| Formula | Space group | Case | Method | Remark | Result |
|---|---|---|---|---|---|
| hexagonal NbS$_{2}$Se$_{2}$W | P$\bar{6}$m2 | neutral tungsten antisite on the niobium site, 24-atom supercell | optB88-vdW | doubtful | density of states within about 0.4 eV of the Fermi energy 0.314 states/eV per atom |
| cubic CGe$_{3}$Si$_{4}$ | P$\bar{4}$3m | indium substitutional on silicon, substituted fraction x = 1/16 | LDA | - | density of states within about 0.4 eV of the Fermi energy 0.167 states/eV per atom |
| orthorhombic Ge$_{7}$Sn | Pmm2 | - | GGA-PBE | - | density of states within about 0.4 eV of the Fermi energy 0.058 states/eV per atom |
| hexagonal HfZr$_{3}$ | P6$_{3}$/mmc | - | WC | - | density of states within about 0.4 eV of the Fermi energy 1.032 states/eV per atom |
| cubic Mn$_{6}$Ni$_{16}$P$_{7}$ | Fm$\bar{3}$m | chlorine substitutional on phosphorus (site 1 of 2), substituted fraction x = 1/7 | r²SCAN | - | density of states within about 0.4 eV of the Fermi energy 0.454 states/eV per atom; spin polarization ratio near the Fermi energy -10.77 %; total spin moment m$_{s}$ of the cell 24.34 μB; maximum local spin moment 3.821 μB |
| Ta2NbN3 | P3 | - | RPBE | - | density of states within about 0.4 eV of the Fermi energy 0.111 states/eV per atom |
| monoclinic TiZr | C2/m | - | GGA-PBEsol | - | density of states within about 0.4 eV of the Fermi energy 1.352 states/eV per atom |
| trigonal CGeSi$_{2}$ | P3m1 | neutral silicon antisite on the carbon site, +2% biaxial strain in the (0001) plane of the ordered structure, 36-atom supercell | GFN1-xTB (tight binding) | - | density of states within about 0.4 eV of the Fermi energy 0.214 states/eV per atom |
| tetragonal HfTiV$_{2}$Zn$_{12}$ | I4/mmm | - | LDA | - | density of states within about 0.4 eV of the Fermi energy 0.591 states/eV per atom |
| trigonal LaPd$_{5}$YZn$_{5}$ | P3m1 | neutral vacant palladium site (next to 6 Pd and 2 Zn), 36-atom supercell | r²SCAN+SOC | - | density of states within about 0.4 eV of the Fermi energy 0.411 states/eV per atom |
| cubic CdLi$_{2}$Pd | Fm$\bar{3}$m | - | GGA-PBE | - | density of states within about 0.4 eV of the Fermi energy 0.317 states/eV per atom |
| PdSeS | P21/c | - | GGA-PBE | - | density of states within about 0.4 eV of the Fermi energy 0.239 states/eV per atom |
| rhombohedral HfN$_{4}$TiZr$_{2}$ | R3m | - | GGA-PBE | - | density of states within about 0.4 eV of the Fermi energy 0.338 states/eV per atom |
| cubic Bi$_{3}$Sr$_{4}$ | I$\bar{4}$3d | - | GGA-PBE | doubtful | density of states within about 0.4 eV of the Fermi energy 0.514 states/eV per atom |
| tetragonal Al$_{3}$Ru$_{2}$ | I4/mmm | neutral vacant aluminum site (next to 6 Al and 8 Ru), 45-atom supercell | GGA-PBE | - | density of states within about 0.4 eV of the Fermi energy 0.403 states/eV per atom |
| tetragonal C$_{3}$Nb$_{2}$W$_{2}$ | I4/mmm | neutral oxygen interstitial, 35-atom supercell | GGA-PBE | - | density of states within about 0.4 eV of the Fermi energy 0.437 states/eV per atom |
| Al2RhIrRu2Ti2 | I4mm | Ir-site Ni (NiIr), 1 in 4 | r²SCAN | - | density of states within about 0.4 eV of the Fermi energy 0.304 states/eV per atom |
| Ta6Fe7 | R-3m | - | r²SCAN | - | density of states within about 0.4 eV of the Fermi energy 0.840 states/eV per atom; spin polarization ratio near the Fermi energy 12.22 %; maximum local spin moment 2.581 μB |
| RbBi2 | I41/amd | - | GGA-PBEsol | - | density of states within about 0.4 eV of the Fermi energy 0.542 states/eV per atom |
| hexagonal Br$_{3}$Ru | P6$_{3}$/mcm | tellurium substitutional on bromine, substituted fraction x = 1/18 | optB88-vdW | - | density of states within about 0.4 eV of the Fermi energy 0.617 states/eV per atom |
| monoclinic S$_{8}$Sn$_{2}$TiZr | P2/m | - | GGA-PBE | - | density of states within about 0.4 eV of the Fermi energy 0.167 states/eV per atom |
| NbCoCu | Imma | - | GGA-PBEsol | - | density of states within about 0.4 eV of the Fermi energy 1.260 states/eV per atom; spin polarization ratio near the Fermi energy 1.24 %; maximum local spin moment 0.225 μB |
| orthorhombic MoSi$_{4}$Ti$_{2}$W | Pmm2 | - | GGA-PBE | - | density of states within about 0.4 eV of the Fermi energy 0.465 states/eV per atom |
| tetragonal AgAuMg$_{6}$ | P4/mmm | neutral vacant silver site, 32-atom supercell | GGA-PBEsol | - | density of states within about 0.4 eV of the Fermi energy 0.340 states/eV per atom |